Calculated properties

| Compound | System | Theory | Remark | Average bulk-referenced IP of the two surfaces [eV] |
|---|---|---|---|---|
| Pca2_1 Hf₀.₅Zr₀.₅O₂ (010) slab in vacuum (6 cation layers) | polar axis: c, ordering: alternate Hf and Zr planes, adsorbate loading per face: 4 H₂O per 27 Å² | HSE06 on r²SCAN+rVV10 geometries | this method missed its lab check; some molecules are loosely bound and turn easily; sensitive to the arrangement of H; the k-mesh can miss a band edge | 8.61 |